Calculated properties

trigonal Al3AsP2 (P31m) by r2SCAN+rVV10 -> calculated density 2.85 g cm⁻³, cohesive energy per atom 4.24 eV/atom